Simulation summary

With DFT (LDA), we obtain for a 2D form of BP in No. 194 (2L) a VBM depth below vacuum of 5.36 eV.

With DFT (PBEsol), we obtain for the Ni_{Cu} defect in gamma-CuBr in No. 216 (sublattice concentration 1/16) a substitution energy of 1.03 eV.

With DFT (PBE), we obtain for a (111) slab of L12 TiZn₃ in No. 221 (film thickness 6.7 Å) a mean density of states in a window of roughly ±0.2 eV centred on EF of 0.900 states/eV per atom.

Calculations on a 2D form of ordered W₀.₅Mo₀.₅Te₂ in No. 8 (3L) with r2SCAN+rVV10 (remark: doubtful) yield an electron affinity (EA) of 3.95 eV.